compound	space group	functional	result
Ag6TeO6	R-3	r2SCAN shifted to the HSE06 gap	theoretical absorption onset energy minus bandgap 0.85 eV; photon energy hν at the 10 per micron onset of direct absorption 2.85 eV; α_direct at λ = 589 nm 1.1 per μm; photovoltaic efficiency limit of a 0.5 μm film from direct optical transitions 12.0 %
Ca2Pd3Au3	Pmmm	r2SCAN	real part of the dielectric function at 633 nm -5.1; imaginary dielectric function ε2(633 nm) 15